Calculated properties

HgSbAs [P3m1], (11-20) surface, 9.9 Å film / DFT (PBEsol) / electron affinity 3.72 eV
Ni2AgIn2 [P3m1], (11-20) surface, 6.4 Å film / DFT (PBEsol) / density of states within about 0.2 eV of the Fermi level 0.600 states/eV per atom